layered hexagonal (held flat) ZnO with S on 4.17% of the anion sites, no external stress, supercell composition Zn48O46S2 / HSE06 on r²SCAN+rVV10 geometries (remark: this method missed its lab check) / calculated bandgap (counting any defect levels): 2.34 eV
zinc blende GaAs, As-site O next to Ga-site Zn, q = 0 / r2SCAN / mean Bader charge per atom for 3 Ga atoms lying 2.8 Å from the defect center: 0.91 e / mean Bader charge per atom for 3 As atoms lying 3.2 Å from the defect center: -0.69 e / mean Bader charge per atom for 2 As atoms lying 4.0 Å from the defect center: -0.67 e / mean Bader charge per atom for 2 Ga atoms lying 4.2 Å from the defect center: 0.67 e / mean Bader charge per atom for 3 As atoms lying 5.0 Å from the defect center: -0.67 e / mean Bader charge per atom for 3 Ga atoms lying 5.1 Å from the defect center: 0.66 e
α-Ge, vacancy next to a F interstitial defect, spin-polarized, total moment 2 μB at charge state -1 and 1 μB at charge state -2 / DD-r²SCAN (remark: the spin is unsure; from an extrapolated curve; such values missed their lab check) / lattice relaxation energy in charge state -2, starting from the relaxed structure of charge state -1: 0.21 eV
adsorbed Si monomer on clean α-Al2O3(0001) / PBEsol (remark: the same calculation in r2SCAN+rVV10 missed its lab check on barriers) / hopping diffusion barrier E_hop along the lowest-barrier direction: 0.579 eV
GaN (P63mc), fluorine on the nitrogen sublattice at a threading mixed dislocation with b = 1/3⟨11-23⟩, b = 1/3⟨11-23⟩, line direction [0001], slip plane (1-100), lowest-energy core found, one defect every 10.4 Å along the line / dielectric-dependent r²SCAN hybrid on r²SCAN geometries (remark: the same calculation in r2SCAN missed its lab check in Si; may not be converged with the cell's size) / segregation energy to the dislocation for charge state +2, sign chosen so that positive means attraction: 2.76 eV
monoclinic HfO2 (P21/c), Sc on Hf's site next to interstitial H, in its lowest form at each charge / r2SCAN (remark: the pair may not be bound; not checked against measurements) / E(2−/0) - E_VBM: 3.56 eV / ∂(ε(0/-2) − E_VBM)/∂P: 20 meV/GPa / d(EC − ET)/dp, 0/-2 level: -14 meV/GPa
Al(C2H5)3 adsorbed on Al/Ni-terminated NiAl(110) precovered with 0.6 iPr-amd per nm², 1.64 nm² cell, iPr-amd: N,N'-diisopropylacetamidinate / RPBE//rev-vdW-DF2 (remark: the same calculation in rev-vdW-DF2 missed its lab check on clean surfaces) / adsorption energy ΔE_ads (exothermic negative): 0.23 eV
Cl-doped wurtzite CdS (P6₃mc) with Cl on 2.78% of the S sites (5.5×10²⁰ cm⁻³), neutral dopants in a periodic supercell, lattice constants fixed at the undoped r2SCAN+rVV10 values, without SOC / r2SCAN (remark: the same calculation in HSE06 missed its lab check) / Burstein–Moss shift of the undoped host at the same electron concentration in the rigid-band approximation: 1.090 eV / optical mass for the same number of electrons added to the frozen bands of the undoped host: 0.375 m₀ / ħω_p (unscreened, undoped host in the RBA, equal electron density): 1.43 eV
F/Ag(111) with 27.8 F atoms nm⁻² adsorbed on the originally clean surface, 0.86 nm^2 surface supercell / RPBE//r²SCAN+rVV10 (remark: a rebuilt layer, which a real surface needn't reach; r2SCAN+rVV10 missed its lab check on level shifts) / WF: 5.50 eV / modification-induced work function change, ΔΦ: 1.24 eV
c-BAs, As-site I / HSE06 / E(+/2+) - E_VBM: 0.97 eV / E_CBM - E(+/2+): 0.86 eV / E(0/+) - E_VBM: 1.49 eV / E_CBM - E(0/+): 0.34 eV
Ta2Si (I4/mcm), free-standing [001] NW (diameter 0.85 nm), longitudinal transport at 300 K, one 18-atom Ta12Si6 unit per period / PBEsol on rescaled r²SCAN geometries (remark: not checked against measurements; functionals differ widely on its moments; very sensitive to the Fermi level) / ballistic conductance at E − EF = -0.2 eV: 2.74 G₀ / ballistic conductance at E − EF = -0.1 eV: 3.35 G₀ / ballistic conductance at E − EF = +0.1 eV: 2.42 G₀ / ballistic conductance at E − EF = +0.2 eV: 2.63 G₀
amorphous In-Ga-Zn oxide (In:Ga:Zn = 3:1:1), O atom (bonded to 2 In and 1 Ga; 2.15 Å from the defect) at interstitial H (charge -1; as H on metal; nearest metals In at 1.8 Å, In at 1.9 Å, In at 3.1 Å, In at 3.3 Å and Ga at 3.4 Å) / r2SCAN (remark: not checked against measurements; a learned potential made the glass; usually not the lowest form at this charge; without the cell's charged background, about 0.2 eV higher per unit of positive charge; with the core hole its sign may differ) / initial-state ΔBE(O 1s) vs. the O mean in the defect-free film: -0.13 eV / initial-state ΔBE(O 1s) vs. the same atom without the defect: -0.35 eV